Calculated properties

Formula & Symmetry & System & Method & Remark & Result \\
\hline
Al₂Ga₄P₃As₃ & Pm & neutral point defect Ga_{Al} (site 2 of 2), supercell size: 24 atoms & PBE0@PBE & - & calculated maximum bandgap in the neighbourhood of the Fermi energy 2.612 eV; calculated gap between the highest occupied and lowest unoccupied levels 2.612 eV \\
CsMgTlCl6 & P312 & (11-20) surface, 6.6 Å film & HISS+SOC & - & calculated bandgap 3.94 eV \\
tetraboron carbide & Cm & point defect As_{C} (site 1 of 3), sublattice concentration 1/12 & DFT-HSE06 & doubtful: it includes the strain energy of another functional's geometry & substitution energy 4.40 eV \\
alpha-titanium sesquioxide & - & point defect Cr_{Ti}, 25% Cr substitution & PBEsol+U & - & degree of spin polarisation around EF 51.51 %; net spin magnetisation per cell 2.059 μ_B; maximum local spin moment 2.831 μ_B \\
In₂Ga₃AlN₆ (indium gallium aluminum nitride) & R3 & point defect O_{N} (site 4 of 4), sublattice concentration 1/12 & DFT-PBEsol & - & calculated maximum bandgap in the neighbourhood of the Fermi energy 0.808 eV; calculated gap between the highest occupied and lowest unoccupied levels 0.000 eV \\
Hf₆FeTe₂ (hafnium iron telluride) & P31m & point defect Cl_{Te}, sublattice concentration 1/6 & vdW-DF3-opt2 & - & density of states within about 0.4 eV of the Fermi energy 0.753 states/eV per atom \\
Fe₄Ca₄P₄C₃N & I4mm & - & DFT-PBEsol & - & atomic volume 13.7 Å3/atom \\
CmPd3 & Pm-3m & (111) surface, 9.4 Å film & DFT-PBEsol & not the ground state & work function 4.02 eV \\